Computed values

Crystal, Case, Method, Remark, Hf Bader charge (ground state) [e], Bader charge of Hf with the core hole (hole charge included) [e]
F/a-HfO2 at 6.7 F atoms nm⁻², "surface Hf atom (bonded to 5 F and O, and to Cl of the adsorbate; 1.7 Å below the adsorbate-free surface's top heavy atom) beside reacted SiCl4 (split into Cl3Si (on O) and Cl (on Hf)), coverage 0.84 × 10¹⁴ cm⁻²", r2SCAN on r2SCAN+rVV10 geometries, "one small patch, and a learned potential made the glass; the surface is metastable, as it has a lower form; other products may be lower", 2.73, 2.91